At the r2SCAN+rVV10 level, P42/mnm MgF2(100) on Pm-3m RuAl(100) (remark: an idealized interface; this method failed its lab check) shows a clamped-ion inverse interface capacitance of 0.9 m²/F and an EOT increase with ions held fixed of 0.3 Å.